Simulation summary

[PET-MAD-S 1.6 (machine-learned potential)] Al2SnSe (I-42d), +3% biaxial strain in the (110) plane: strain energy = 15.33 meV atom⁻¹, average in-plane stress (tensile positive) = 2.962 GPa
[PET-MAD-S 1.6 (machine-learned potential)] Mg2SSe (P-4m2), uniaxially strained by -1.2% along [001]: strain energy = 0.291 meV atom⁻¹, uniaxial tensile stress (negative in compression) = -0.323 GPa
[r2SCAN meta-GGA] GeS2 (I-42d), biaxially strained by +3% in the (001) plane: strain energy = 2.500 meV atom⁻¹, average in-plane stress (tensile positive) = 0.563 GPa
[r2SCAN+D4] Ga2AsSb (Cm), uniaxially strained by +1.5% along [100]: strain energy = 2.080 meV atom⁻¹, uniaxial tensile stress (negative in compression) = 1.744 GPa
[HSE06 hybrid DFT] Pt2BaAs (I-42d), uniaxially strained by -3% along [110]: strain energy = 2.362 meV atom⁻¹, uniaxial tensile stress (negative in compression) = -0.940 GPa
[PET-MAD-S 1.6+D3(BJ) (machine-learned potential)] AlInN2 (R-3m), biaxially strained by +0.8% in the (11-20) plane: strain energy = 1.970 meV atom⁻¹, average in-plane stress (tensile positive) = 3.800 GPa
[r2SCAN meta-GGA] Ag2RbFrTe2 (P-3m1), +2.25% shear, axes [11-20] and [1-100]: strain energy = 1.001 meV atom⁻¹, shear stress σs = 0.388 GPa
[PET-OMat-S (machine-learned potential)] monoclinic Cu2GeS3 (Cc), biaxially strained by +0.5% in the (010) plane: strain energy = 0.386 meV atom⁻¹, average in-plane stress (tensile positive) = 0.662 GPa
[DFT (PBEsol)] TiSi2C3 (P6_3mc), ε = +3% along [0001], all other strain components zero: strain energy = 12.53 meV atom⁻¹, uniaxial tensile stress (negative in compression) = 11.82 GPa
[DFT (PBEsol)] NbFr2SeCl5 (I4mm), uniaxially strained by +1.5% along [001]: strain energy = 0.237 meV atom⁻¹, uniaxial tensile stress (negative in compression) = 0.147 GPa
[r2SCAN meta-GGA] Cu2O (Pn-3m), +4.5% shear strain between [110] and [001]: strain energy = 0.542 meV atom⁻¹, shear stress σs = 0.310 GPa
[r2SCAN meta-GGA] Cd4SSe3 (R3m), +2% biaxial strain in the (0001) plane, other dimensions held: strain energy = 8.147 meV atom⁻¹, average in-plane stress (tensile positive) = 2.242 GPa
[MACE-MPA-0 (machine-learned potential)] MnTi4Hf (C2/m), under biaxial strain of -3.6% in the (001) plane, other dimensions fixed: strain energy = 47.36 meV atom⁻¹, average in-plane stress (tensile positive) = -13.68 GPa
[r2SCAN meta-GGA] AgK2Sb (Cmcm), uniaxially strained by -0.75% along [100]: strain energy = 0.228 meV atom⁻¹, uniaxial tensile stress (negative in compression) = -0.288 GPa
[PET-OMat-S (machine-learned potential)] PdNb5 (Cmmm), biaxially strained by +1% in the (010) plane: strain energy = 2.148 meV atom⁻¹, average in-plane stress (tensile positive) = 1.937 GPa
[r2SCAN+D4] AsSeCl (P3m1), under biaxial strain of +3% in the (0001) plane, other dimensions fixed: strain energy = 14.13 meV atom⁻¹, average in-plane stress (tensile positive) = 3.058 GPa
[GFN1-xTB (tight binding)] zinc-blende AlP (F-43m), -0.8% biaxial strain in the (111) plane: strain energy = 1.278 meV atom⁻¹, average in-plane stress (tensile positive) = -1.250 GPa
[r2SCAN meta-GGA] rhombohedral Al4C3 (R-3m), -0.75% biaxial strain in the (11-20) plane: strain energy = 1.588 meV atom⁻¹, average in-plane stress (tensile positive) = -2.941 GPa
[HSE06 hybrid DFT] orthorhombic Cu2GeSe3, biaxially strained by -0.5% in the (010) plane: strain energy = 0.404 meV atom⁻¹, average in-plane stress (tensile positive) = -0.605 GPa
[PET-OMAD-S+D3(BJ) (machine-learned potential)] Al2Ga2As3Sb (C2), under biaxial strain of -3% in the (001) plane, other dimensions fixed: strain energy = 21.79 meV atom⁻¹, average in-plane stress (tensile positive) = -5.279 GPa
[rigid-ion Morse (force field)] rock-salt CaO (Fm-3m), +1.6% uniaxial strain along [110]: strain energy = 1.493 meV atom⁻¹, uniaxial tensile stress (negative in compression) = 2.197 GPa
[SevenNet-l3i5+D3(BJ) (machine-learned potential)] AuAgS (P2_1/m), biaxially strained by -2% in the (100) plane: strain energy = 4.070 meV atom⁻¹, average in-plane stress (tensile positive) = -1.493 GPa
[r2SCAN+D3(BJ)-ATM] SiO2 (P2_1/c), biaxially strained by -2.4% in the (001) plane: strain energy = 1.716 meV atom⁻¹, average in-plane stress (tensile positive) = -0.861 GPa
[DFT (PBEsol)] wurtzite BeO (P63mc), +2.4% uniaxial strain along [1-100]: strain energy = 4.458 meV atom⁻¹, uniaxial tensile stress (negative in compression) = 9.134 GPa